DFT results

Q: What does r²SCAN give for a vacancy of Y next to interstitial H in cubic Y2O3 (Ia-3) (charge -2, on the Y site with 6 O at 2.25 to 2.33 Å, atom: Y with 6 O at 2.15 to 2.39 Å, 3.4 Å from the defect)?
A: The Y Bader charge q (ground state) is 2.20 e and the Y Bader charge variation ΔQ with respect to the perfect lattice is -0.01 e.

Task: estimate the r²SCAN result for substitutional Y on the Cu site at the maximum of the generalized stacking fault energy (GSFE) curve for 1/6[11-2] slip on the (111) plane in copper (Fm-3m).
Answer: Bader charge of Y at the site nearest the fault plane 1.52 e, d_min(Y–X) at the site nearest the fault plane, X = any neighboring atom 2.638 Å, Q_Bader(Y), far from the fault 1.51 e, distance between Y and its closest neighboring atom, far from the fault 2.656 Å and defect relaxation volume away from the fault, in the bulk-like region 16.6 Å³

Q: What does r2SCAN on r2SCAN+rVV10 geometries give for a Y atom (bonded to 15 C) of gaseous tris(methylcyclopentadienyl)yttrium (Y(MeCp)3) (isolated molecule)?
A: The ground-state q_Bader(Y) is 1.93 e and the Q_Bader of Y (final state, incl. core-hole charge) is 1.97 e.